Computed values

With r²SCAN+rVV10, we obtain for a single Ta adatom at an A step (with a square microfacet) of Hf(0001) (remark: this method missed its lab check on barriers; functionals disagree on its spin; the slab's magnetism may be an artefact) a diffusion barrier for hopping along the lower step edge of 0.776 eV, a hopping barrier for interlayer transport down the step, measured from the upper-edge site of 2.057 eV and a step-descent barrier by exchange, from the upper step edge of 0.584 eV.